Relaxed structures from a DFT study of the aqueous equilibrium [Ce(C2O4)2(H2O)4]⁻ + H2O ⇌ [Ce(C2O4)2(OH)(H2O)4]²⁻ + H⁺; ligand, in any protonation state: oxalate

They can include metastable forms and fragments. Learned potentials proposed many of the starting structures.

A dissolved species (4 C, 1 Ce, 7 H and 12 O atoms, charge -2, doublet), relaxed in B3LYP-D4 in a continuum of water:
24
pbc="F F F"
Ce -0.456 0.547 0.124
O 0.386 1.91 -1.77
C 0.868 3.079 -1.617
O 1.266 3.829 -2.522
C 0.951 3.578 -0.125
O 0.515 2.757 0.745
O 1.419 4.705 0.104
O 0.811 -3.09 -0.004
C 0.772 -3.205 -1.271
O 1.505 -3.945 -1.956
C -0.286 -2.34 -2.024
O -0.376 -1.121 -1.677
O -0.959 -2.89 -2.917
O -2.593 1.125 0.014
O -1.14 -1.747 1.263
O -0.44 0.812 2.753
O 1.822 -0.638 0.708
H -0.484 -2.339 0.802
H -3.547 1.253 -0.03
H -2.013 -2.051 0.971
H -0.627 1.713 3.06
H -1.087 0.248 3.205
H 1.603 -1.583 0.527
H 2.092 -0.606 1.639

A dissolved species (4 C, 1 Ce, 5 H and 11 O atoms, charge -2, doublet), relaxed in B3LYP-D4 in a continuum of water:
21
pbc="F F F"
Ce -0.041 0.321 -0.009
O 2.311 0.172 -0.778
C 3.293 0.496 -0.034
O 4.493 0.449 -0.347
C 2.899 0.999 1.406
O 3.798 1.356 2.183
O 1.65 0.995 1.654
O -1.166 -0.445 2.038
C -1.584 -1.64 2.187
O -2.196 -2.081 3.173
C -1.273 -2.611 0.986
O -0.685 -2.072 -0.007
O -1.608 -3.802 1.079
O -1.044 2.377 -0.376
O -0.125 -0.086 -2.62
O -2.832 0.478 -0.808
H -0.68 2.995 -1.026
H 0.755 -0.066 -3.03
H -0.649 0.562 -3.116
H -2.908 0.225 -1.74
H -2.409 1.378 -0.815

A dissolved species (4 C, 1 Ce, 3 H and 10 O atoms, charge -2, doublet), relaxed in B3LYP-D4 in a continuum of water:
18
pbc="F F F"
Ce -0.191 0.541 0.19
O -0.74 0.906 -2.186
C -1.65 0.248 -2.79
O -1.954 0.356 -3.988
C -2.433 -0.785 -1.896
O -2.07 -0.829 -0.676
O -3.327 -1.471 -2.417
O 2.166 0.943 -0.428
C 3.114 0.177 -0.056
O 4.319 0.335 -0.305
C 2.672 -1.074 0.794
O 3.542 -1.87 1.182
O 1.422 -1.162 1.021
O -0.809 2.46 1.191
O -1.2 -0.571 2.37
H -0.676 2.724 2.112
H -1.66 0.057 2.949
H -0.526 -0.985 2.932

A dissolved species (4 C, 1 Ce, 1 H and 9 O atoms, charge -2, doublet), relaxed in B3LYP-D4 in a continuum of water:
15
pbc="F F F"
Ce -0.748 0.001 -0.236
O 2.182 2.355 -2.751
C 1.454 1.522 -2.192
O 0.617 1.764 -1.26
C 1.536 0.014 -2.645
O 0.749 -0.779 -2.032
O 2.335 -0.298 -3.541
O -0.355 0.253 4.259
C -0.414 -0.048 3.059
O -0.634 0.757 2.093
C -0.206 -1.553 2.639
O -0.013 -2.4 3.522
O -0.259 -1.775 1.384
O -2.935 -0.015 -0.716
H -3.308 0.2 -1.583

A dissolved species (4 C, 1 Ce, 7 H and 12 O atoms, charge -2, doublet), relaxed in B3LYP-D4 in a continuum of water:
24
pbc="F F F"
Ce -0.109 0.084 -0.787
O -1.271 0.188 2.894
C -1.723 -1 2.953
O -1.833 -1.685 3.987
C -2.177 -1.651 1.605
O -1.451 -1.424 0.586
O -3.204 -2.355 1.616
O 2.276 0.096 -1.527
C 2.837 -0.94 -2.009
O 4.026 -1.033 -2.354
C 1.901 -2.197 -2.167
O 0.701 -2.034 -1.771
O 2.374 -3.238 -2.651
O -1.743 1.591 0.651
O 1.118 0.295 1.543
O -1.346 0.658 -2.568
O 0.83 2.568 -0.798
H -2.062 1.262 -2.801
H 1.681 2.552 -1.265
H -1.629 1.139 1.531
H 0.351 0.313 2.163
H 0.28 3.191 -1.299
H -1.423 2.496 0.778
H 1.597 1.124 1.691

A dissolved species (4 C, 1 Ce, 9 H and 13 O atoms, charge -2, doublet), relaxed in B3LYP-D4 in a continuum of water:
27
pbc="F F F"
Ce -0.319 0.325 0.161
O 1.134 -3.516 -1.188
C 2.256 -2.938 -1.289
O 3.24 -3.328 -1.957
C 2.392 -1.63 -0.484
O 1.719 -0.634 -0.903
O 3.094 -1.637 0.554
O -0.003 2.271 -1.312
C 0.158 3.45 -0.856
O 0.319 4.478 -1.531
C 0.143 3.563 0.714
O -0.038 2.462 1.332
O 0.304 4.675 1.238
O -1.995 -0.038 2.29
O -1.343 -0.47 -2.256
O 1.285 -0.298 2.16
O -0.691 -2.26 0.33
O -2.702 0.476 -0.188
H -2.602 0.1 1.512
H -0.052 -2.765 -0.25
H -1.155 0.195 -2.936
H -3.053 1.372 -0.296
H 1.614 0.494 2.612
H 2.074 -0.703 1.724
H -1.576 -2.547 0.062
H -2.073 -0.976 2.518
H -2.13 -0.123 -1.759

A dissolved species (4 C, 1 Ce, 5 H and 11 O atoms, charge -2, doublet), relaxed in B3LYP-D4 in a continuum of water:
21
pbc="F F F"
Ce 0.135 0.159 0.211
O -1.175 -1.734 -0.686
C -1.414 -2.783 -0.002
O -2.061 -3.771 -0.382
C -0.814 -2.782 1.454
O -0.183 -1.723 1.779
O -0.987 -3.777 2.175
O -1.531 1.934 0.17
C -1.888 2.517 -0.909
O -2.737 3.414 -1.004
C -1.154 2.017 -2.211
O -0.299 1.09 -2.024
O -1.443 2.537 -3.298
O 0.941 1.197 2.64
O 2.402 0.937 0.454
O 2.07 -1.204 -1.052
H 2.578 -0.443 -0.665
H 2.629 1.769 0.013
H 1.752 1.222 2.064
H 2.078 -1.068 -2.012
H 1.101 0.493 3.287

A dissolved species (4 C, 1 Ce, 3 H and 10 O atoms, charge -2, doublet), relaxed in B3LYP-D4 in a continuum of water:
18
pbc="F F F"
Ce -0.123 -0.464 0.042
O -0.779 1.451 1.457
C -1.954 1.944 1.431
O -2.348 2.928 2.076
C -2.969 1.204 0.478
O -2.484 0.219 -0.17
O -4.139 1.612 0.419
O 2.235 0.05 -0.461
C 2.624 0.335 -1.641
O 3.783 0.622 -1.979
C 1.496 0.307 -2.739
O 0.33 0.018 -2.308
O 1.795 0.557 -3.915
O 1.066 -1.331 2.299
O -0.262 -2.732 0.328
H 0.799 -2.209 1.951
H 2.035 -1.322 2.261
H -1.104 -3.188 0.47

A dissolved species with 12 outer waters (4 C, 1 Ce, 27 H and 22 O atoms, charge -2, doublet), relaxed in B3LYP-D4 in a continuum of water:
54
pbc="F F F"
Ce -0.33 0.239 -0.035
O -1.079 1.079 -2.222
C -2.182 0.694 -2.717
O -2.836 1.294 -3.59
C -2.742 -0.649 -2.128
O -2.134 -1.076 -1.098
O -3.716 -1.195 -2.675
O 1.887 0.241 -1.15
C 2.932 -0.244 -0.63
O 4.071 -0.246 -1.14
C 2.746 -0.886 0.79
O 3.728 -1.395 1.361
O 1.566 -0.823 1.255
O -0.73 2.433 0.552
O -1.873 -0.414 1.913
H -0.511 2.751 1.44
H -2.798 -0.096 1.732
H -1.582 -0.012 2.77
O 0.775 -1.797 3.694
H 1.118 -1.445 2.835
H 0.029 -2.376 3.416
O -3.313 2.681 -0.053
H -2.344 2.645 0.206
H -3.632 3.54 0.26
O -0.71 0.451 4.221
H -0.131 -0.352 4.175
H -1.226 0.345 5.034
O -4.305 0.499 1.198
H -4.879 0.774 1.927
H -4.022 1.343 0.754
O 3.391 -2.894 3.708
H 3.562 -2.376 2.89
H 2.458 -2.668 3.901
O 6.11 -2.742 0.933
H 5.941 -3.602 1.346
H 5.28 -2.232 1.068
O -0.303 4.366 -1.35
H -0.965 4.19 -2.053
H -0.451 3.663 -0.669
O -1.44 -3.063 2.545
H -2.148 -3.387 3.121
H -1.723 -2.156 2.275
O 4.29 0.776 -3.698
H 5.182 0.525 -3.978
H 4.206 0.417 -2.782
O -5.026 -0.705 -5.038
H -4.761 0.157 -5.392
H -4.512 -0.791 -4.199
O -2.167 3.975 -3.468
H -2.405 3.019 -3.553
H -3.002 4.418 -3.257
O 5.678 -2.471 -1.838
H 5.94 -2.716 -0.925
H 5.087 -1.707 -1.684

A dissolved species with 12 outer waters (4 C, 1 Ce, 27 H and 22 O atoms, charge -2, doublet), relaxed in B3LYP-D4 in a continuum of water:
54
pbc="F F F"
Ce -0.371 1.138 0.977
O -1.095 0.867 -1.402
C -1.996 0.039 -1.749
O -2.314 -0.255 -2.914
C -2.754 -0.648 -0.561
O -2.425 -0.235 0.594
O -3.604 -1.522 -0.804
O 1.881 1.308 -0.113
C 2.879 0.606 0.245
O 4.024 0.676 -0.229
C 2.577 -0.427 1.384
O 3.412 -1.313 1.631
O 1.457 -0.268 1.966
O -0.833 3.324 1.259
O -1.103 0.87 3.427
H -0.279 4.046 0.903
H -1.698 1.643 3.58
H -1.657 0.053 3.456
O 1.917 3.481 -1.813
H 1.995 2.684 -1.237
H 1.158 3.269 -2.406
O -0.379 2.82 -3.2
H -0.658 2.165 -2.517
H -0.425 2.284 -4.02
O -0.897 -4.202 -2.117
H -0.999 -5.058 -1.675
H -1.814 -3.94 -2.381
O 0.268 -2.253 -0.487
H 0.125 -2.489 0.452
H -0.175 -2.958 -1.009
O 0.082 -2.597 2.36
H 0.54 -1.724 2.331
H 0.812 -3.201 2.615
O 2.628 -3.637 2.919
H 2.938 -2.805 2.486
H 2.96 -4.35 2.354
O 0.865 5.291 -0.041
H 1.595 5.596 0.517
H 1.283 4.664 -0.687
O -0.875 0.741 -5.047
H -1.516 0.899 -5.756
H -1.408 0.374 -4.298
O -2.418 -1.542 3.028
H -1.59 -2.058 2.916
H -2.585 -1.186 2.125
O 6.418 -0.333 0.677
H 5.516 -0.039 0.405
H 6.255 -1.054 1.303
O -2.329 3.336 3.438
H -3.256 3.381 3.16
H -1.793 3.451 2.595
O -3.421 -3.361 -2.8
H -3.518 -2.61 -2.163
H -3.398 -2.944 -3.675

A dissolved species with 12 outer waters (4 C, 1 Ce, 29 H and 23 O atoms, charge -2, doublet), relaxed in B3LYP-D4 in a continuum of water:
57
pbc="F F F"
Ce -0.246 0.709 -0.362
O 2.009 -0.256 0.107
C 2.929 0.383 0.695
O 4.061 -0.055 0.978
C 2.578 1.86 1.089
O 3.442 2.572 1.627
O 1.391 2.224 0.809
O -0.977 -0.535 1.664
C -0.984 -1.796 1.732
O -1.235 -2.47 2.754
C -0.627 -2.552 0.403
O -0.499 -1.808 -0.614
O -0.48 -3.789 0.433
O -1.656 2.575 -0.086
O 0.894 1.741 -2.444
O -2.068 0.303 -2.189
H -1.649 3.164 0.69
H 0.557 1.223 -3.211
H 0.459 2.624 -2.485
H -1.607 0.295 -3.055
H -2.702 1.059 -2.2
O 6.118 2.238 2.155
H 5.155 2.254 1.939
H 6.39 1.328 1.965
O -3.109 -4.425 3.325
H -2.45 -3.726 3.111
H -3.959 -3.96 3.358
O 0.909 4.91 0.43
H 0.485 4.845 -0.451
H 1.167 3.976 0.619
O -3.723 2.435 -1.671
H -2.981 2.587 -1.001
H -3.682 3.191 -2.275
O -1.879 -1.103 5.065
H -1.639 -1.582 4.236
H -2.024 -1.805 5.718
O -1.326 4.613 2.037
H -0.53 4.838 1.495
H -1.939 5.35 1.897
O -0.234 -0.001 -4.255
H -0.279 -0.014 -5.222
H -0.07 -0.936 -3.968
O 1.099 -4.798 -1.651
H 0.533 -4.487 -0.909
H 0.941 -4.123 -2.338
O 0.043 -2.507 -3.181
H -0.187 -2.295 -2.239
H -0.725 -2.995 -3.517
O -0.456 4.091 -1.909
H -1.097 4.553 -2.468
H -0.996 3.554 -1.246
O -2.524 -5.696 0.882
H -2.846 -5.351 1.743
H -1.802 -5.074 0.66
O 4.415 -2.694 0.263
H 4.297 -1.747 0.52
H 5.313 -2.915 0.551

A dissolved species with 12 outer waters (4 C, 1 Ce, 29 H and 23 O atoms, charge -2, doublet), relaxed in B3LYP-D4 in a continuum of water:
57
pbc="F F F"
Ce 0.146 0.317 -0.368
O 2.615 0.451 -0.848
C 3.483 0.525 0.076
O 4.716 0.443 -0.081
C 2.903 0.738 1.517
O 3.706 0.874 2.46
O 1.64 0.756 1.597
O -1.115 -0.708 1.508
C -1.264 -1.958 1.643
O -2.041 -2.517 2.442
C -0.393 -2.855 0.692
O 0.337 -2.22 -0.132
O -0.474 -4.093 0.785
O -0.463 2.498 -0.562
O 0.215 0.214 -3.004
O -2.359 0.02 -1.158
H -0.867 3.166 0.024
H 1.13 0.366 -3.337
H -0.305 1.029 -3.223
H -2.576 -0.911 -1.439
H -2.516 0.572 -1.94
O -0.209 -2.556 -2.827
H -0.12 -1.604 -3.049
H 0.12 -2.594 -1.902
O -4.246 0.773 0.793
H -4.135 0.199 1.588
H -3.556 0.49 0.153
O -2.775 -2.535 -1.891
H -1.896 -2.641 -2.337
H -3.437 -2.656 -2.588
O -4.013 -0.75 3.101
H -4.811 -1.275 3.263
H -3.297 -1.415 2.93
O -1.953 -5.772 2.396
H -1.628 -6.632 2.093
H -1.456 -5.114 1.855
O 2.926 0.524 -3.514
H 3.123 1.431 -3.794
H 2.932 0.552 -2.522
O 6.863 0.276 1.656
H 7.573 0.086 1.026
H 6.054 0.352 1.1
O 5.589 -0.402 -2.607
H 5.311 -0.103 -1.711
H 4.808 -0.2 -3.155
O -4.149 3.357 1.572
H -4.846 3.808 1.074
H -4.175 2.413 1.26
O 2.64 1.218 4.969
H 3.019 1.098 4.063
H 3.408 1.375 5.537
O -1.665 4.449 1.197
H -2.581 4.091 1.313
H -1.784 5.287 0.726
O -1.123 2.585 -3.109
H -0.94 2.632 -2.114
H -2.086 2.545 -3.197

A dissolved species with 12 outer waters (4 C, 1 Ce, 33 H and 25 O atoms, charge -2, doublet), relaxed in B3LYP-D4 in a continuum of water:
63
pbc="F F F"
Ce -0.352 0.475 0.044
O 2.019 0.025 -0.736
C 2.986 -0.237 0.046
O 4.152 -0.505 -0.291
C 2.629 -0.203 1.569
O 3.512 -0.458 2.408
O 1.425 0.095 1.829
O -1.498 -0.634 1.983
C -1.571 -1.896 2.103
O -2.176 -2.513 2.995
C -0.817 -2.701 0.99
O -0.304 -2.011 0.065
O -0.773 -3.947 1.076
O -1.801 2.231 -1.064
O -0.464 -0.145 -2.549
O -2.946 -0.148 -0.591
H -2.304 2.869 -0.539
H 0.432 -0.237 -2.948
H -0.865 0.615 -3.036
H -2.926 -0.792 -1.332
H -2.871 0.748 -0.996
O 0.721 2.942 -0.985
H -0.267 2.898 -1.138
H 1.107 2.928 -1.886
O -0.797 2.289 1.892
H -0.524 3.211 1.67
H -1.749 2.291 2.123
O -3.684 -0.876 4.696
H -3.703 -0.041 4.192
H -3.142 -1.469 4.125
O 4.925 -0.492 -2.966
H 4.065 -0.287 -3.383
H 4.691 -0.507 -2.009
O 0.402 4.634 1.123
H 0.644 4.177 0.282
H -0.143 5.388 0.852
O -3.282 1.269 2.718
H -2.707 0.509 2.449
H -4.017 1.262 2.086
O 2.168 0.083 -3.426
H 1.971 1.02 -3.648
H 2.241 0.08 -2.437
O -1.708 -5.789 2.893
H -1.42 -5.053 2.303
H -2.191 -5.348 3.607
O -1.44 2.185 -3.605
H -2.232 2.256 -4.156
H -1.723 2.327 -2.638
O -2.45 -2.019 -2.609
H -2.937 -1.946 -3.443
H -1.654 -1.447 -2.725
O 0.537 1.242 4.179
H -0.04 1.77 3.592
H 0.996 0.685 3.512
O 0.512 -5.233 -1
H 0.456 -6.174 -0.779
H 0.056 -4.774 -0.254
O 1.25 2.695 -3.748
H 1.531 3.411 -4.336
H 0.274 2.609 -3.865
O 6.155 -1.172 2.228
H 5.203 -0.913 2.187
H 6.42 -1.254 1.301

A dissolved species with 12 outer waters (4 C, 1 Ce, 33 H and 25 O atoms, charge -2, doublet), relaxed in B3LYP-D4 in a continuum of water:
63
pbc="F F F"
Ce -0.314 0.703 -0.25
O 2.043 0.008 -0.84
C 2.741 -0.656 -0.013
O 3.693 -1.402 -0.305
C 2.316 -0.494 1.484
O 2.925 -1.144 2.354
O 1.35 0.308 1.676
O -1.647 -0.298 1.606
C -1.658 -1.534 1.865
O -2.229 -2.073 2.835
C -0.878 -2.445 0.857
O -0.269 -1.823 -0.068
O -0.896 -3.679 1.008
O -1.691 2.373 -1.468
O -0.039 0.328 -2.913
O -2.729 -0.106 -1.279
H -2.204 3.004 -0.944
H 0.812 0.139 -3.377
H -0.444 1.081 -3.41
H -2.553 -0.68 -2.052
H -2.679 0.823 -1.605
O 0.958 2.982 -1.107
H 0.074 3.118 -1.515
H 1.593 2.717 -1.813
O -0.87 2.55 1.476
H -0.072 3.105 1.632
H -1.238 2.328 2.361
O 1.466 -1.515 4.722
H 1.089 -0.61 4.759
H 2.014 -1.466 3.906
O 0.484 -3.256 -2.271
H -0.218 -2.907 -2.856
H 0.287 -2.803 -1.414
O 3.026 -2.38 -2.885
H 2.121 -2.724 -2.679
H 3.351 -2.024 -2.027
O -3.37 -0.238 4.467
H -2.96 -0.934 3.885
H -3.244 -0.56 5.373
O -1.379 2.45 -4.017
H -1.576 2.559 -3.025
H -0.792 3.186 -4.246
O -1.678 -1.751 -3.383
H -2.035 -1.73 -4.284
H -1.052 -0.982 -3.326
O 2.266 -0.218 -4.316
H 2.108 -0.487 -5.233
H 2.605 -1.029 -3.846
O -1.886 1.978 3.99
H -2.228 2.704 4.533
H -2.46 1.19 4.186
O 0.773 1.163 4.242
H -0.161 1.464 4.219
H 0.971 0.894 3.314
O 3.008 1.873 -2.587
H 2.825 1.399 -3.422
H 2.825 1.171 -1.921
O 1.513 3.941 1.386
H 1.478 4.908 1.424
H 1.425 3.715 0.429
O -2.468 -5.337 2.549
H -2.299 -6.186 2.116
H -1.925 -4.688 2.041
